DFT results

reduced-density amorphous InGaZnO4 (ρ = 5.24 g cm⁻³), In atom (neighbours O at 2.11, 2.12, 2.14, 2.17 and 2.18 Å; nearest metal Zn at 3.02 Å; 3.35 Å from the defect) at interstitial H (charge 0; as H on metal; nearest metals Zn at 1.7 Å, Zn at 2.3 Å, Zn at 2.9 Å, Ga at 3.1 Å and In at 3.4 Å) by HSE06 on r2SCAN geometries (remark: a learned potential made the glass; this form is never the stable one in HSE06) => atomic s spin population ρs in the PAW sphere -0.001 electrons, p-projected spin density integrated over the atomic PAW sphere -0.001 electrons, d contribution to the atomic spin moment inside the PAW sphere 0.000 electrons